First-principles data

the RPA on the rivals' mixture (on r²SCAN's orbitals) predicts that Cu4SiP8 (I41/a, No. 88) has a RPA energy relative to competing phases of 8 meV atom⁻¹. the RPA on the rivals' mixture (on r²SCAN's orbitals) gives ScHf3N4 (Pm-3m, No. 221) a RPA energy relative to competing phases of 11 meV atom⁻¹. the RPA on the rivals' mixture (on r²SCAN's orbitals) gives Hf2Se (P63/mmc, No. 194) a RPA energy relative to competing phases of -83 meV atom⁻¹.